Co₅Ni (P2/m), in the unit cell of NiCu₅ by r2SCAN meta-GGA (remark: without LO-TO splitting) → highest-frequency Γ mode without LO–TO splitting 255 cm-1
CGe₄Sn₃ (P3m1) by HISS → average volume per atom 23 Å³ per atom
NiO₂Sb (C222₁), +3% strain applied along the [100] axis by GGA-PBEsol (remark: without LO-TO splitting) → highest-frequency Γ mode without LO–TO splitting 524 cm-1
Br₆CsLiSn (P312) by PBEsol+D3(BJ) → formation enthalpy -1.4 eV atom⁻¹
AlIn₂N₂Sb (P3m1) by HSE06 hybrid DFT → average volume per atom 18 Å³ per atom
AgCdGeNaSe₄ (I4̄), +0.5% strain applied along the [100] axis by evGW@r2SCAN → computed band gap 2.2 eV
ordered Ta₀.₅Nb₀.₅Co₂Al₃ (I4/mmm) by r2SCAN meta-GGA → average volume per atom 13 Å³ per atom
Au₂SbSc (I4/mmm) by GGA-PBEsol → direction-averaged ρλ 12.59 10⁻¹⁶ Ω m², basal-plane ρλ 15.20 10⁻¹⁶ Ω m², ρ_0 × λ (∥ c) 9.366 10⁻¹⁶ Ω m², ν_VRH 0.403, longitudinal sound velocity v_l (polycrystalline) 3.478 km/s, aggregate shear-wave velocity V_S 1.404 km/s
Al₈CoFeMn₂ (I4/mmm) by MACE-MPA-0 (machine-learned potential) → Hill-averaged shear modulus G_H 88.92 GPa, VRH-averaged elastic modulus E 221.2 GPa, ω_max(Γ) of the simulation cell 416.0 cm-1, mixing energy relative to MnFeAl₄ and MnCoAl₄ in the P4/mmm structure -6.578 meV per atom, ν_VRH 0.244, longitudinal sound velocity v_l (polycrystalline) 7.396 km/s
Cu₂In (R3m) by HSE06 hybrid DFT → average volume per atom 16 Å³ per atom
ordered Mg₀.₇₅Zn₀.₂₅O (Pmm2) by GGA-PBEsol (remark: without LO-TO splitting) → highest-frequency Γ mode without LO–TO splitting 549 cm-1
NbRu₂Ta₂W (Cmmm), -1.5% strain applied along the [001] axis by r2SCAN meta-GGA → electronic density of states near the Fermi level (within about 0.2 eV) 0.645 states/eV per atom, strain energy 3.050 meV per atom, σ_uniaxial (tensile > 0) -4.186 GPa